Within r2SCAN with HSE06's shift, glassy Zr26.7Al8O65.3 (remark: a learned potential made the glass) is found to have a calculated optical band gap E_g from the Tauc plot of 5.222 eV and a real part of the refractive index at 633 nm of 2.106.

Within r2SCAN with HSE06's shift, glassy germanium-tellurium-selenium (26 at.% Ge, 40 at.% Te and 34 at.% Se) (remark: a learned potential made the glass; this method failed a lab check: Tauc gap, between like materials) is found to have a calculated optical band gap E_g from the Tauc plot of 1.034 eV.

amorphous B52Al48 oxide was studied in r2SCAN with HSE06's shift (remark: a learned potential made the glass), where its calculated optical band gap E_g from the Tauc plot equals 6.682 eV and its real part of the refractive index at 633 nm equals 1.571.

Within r2SCAN with HSE06's shift, glassy Al26B14O60 (remark: a learned potential made the glass) is found to have a calculated optical band gap E_g from the Tauc plot of 6.336 eV and a real part of the refractive index at 633 nm of 1.623.

glassy Si22.3Zr8.5Al3O66.2 was studied in r2SCAN with HSE06's shift (remark: a learned potential made the glass), where its calculated optical band gap E_g from the Tauc plot equals 5.962 eV and its real part of the refractive index at 633 nm equals 1.660.

glassy gallium-selenium (6 at.% Ga and 94 at.% Se) was studied in r2SCAN with HSE06's shift (remark: a learned potential made the glass; this method failed a lab check: Tauc gap, between like materials), where its calculated optical band gap E_g from the Tauc plot equals 1.422 eV.

glassy Ta21.9Ge6Ga2.1O70 was studied in r2SCAN with HSE06's shift (remark: a learned potential made the glass), where its calculated optical band gap E_g from the Tauc plot equals 4.891 eV and its real part of the refractive index at 633 nm equals 1.958.

Within r2SCAN with HSE06's shift, glassy germanium-arsenic-tellurium (24 at.% Ge, 20 at.% As and 56 at.% Te) (remark: a learned potential made the glass; this method failed a lab check: Tauc gap, between like materials) is found to have a calculated optical band gap E_g from the Tauc plot of 0.657 eV.

amorphous Ta62Ba15Zr13Ge10 oxide was studied in r2SCAN with HSE06's shift (remark: a learned potential made the glass), where its calculated optical band gap E_g from the Tauc plot equals 4.792 eV and its real part of the refractive index at 633 nm equals 2.022.

Within r2SCAN with HSE06's shift, amorphous Ti52Ga48 oxide (remark: a learned potential made the glass) is found to have a calculated optical band gap E_g from the Tauc plot of 4.238 eV and a real part of the refractive index at 633 nm of 2.153.

Within r2SCAN with HSE06's shift, amorphous Al76Mg24 oxide (remark: a learned potential made the glass) is found to have a calculated optical band gap E_g from the Tauc plot of 5.186 eV and a real part of the refractive index at 633 nm of 1.666.

Within r2SCAN with HSE06's shift, glassy Si31.6B8.9O25N34.5 (remark: a learned potential made the glass) is found to have a calculated optical band gap E_g from the Tauc plot of 4.582 eV and a real part of the refractive index at 633 nm of 1.777.